Computed values

According to DFT-r2SCAN, an In atom (neighbours O at 2.05, 2.18, 2.20 and 2.31 Å; nearest metal Zn at 3.04 Å; 1.93 Å from the defect) with the most spin in its sphere at an O vacancy holding one H (charge 0; as H on metal; the missing O was bonded to 2 In and 1 Zn; nearest metals In at 1.9 Å, In at 2.3 Å, Zn at 2.4 Å, In at 3.2 Å and Zn at 3.3 Å) in low-density amorphous InGaZnO4 (5.53 g/cm³) (remark: a learned potential made the glass; this form is never the stable one in HSE06) has a l = 0 component of the spin population in the atom's PAW augmentation sphere of 0.150 electrons, an atomic p spin population (PAW sphere) of 0.100 electrons and a d-orbital spin population in the atom's PAW sphere of 0.003 electrons.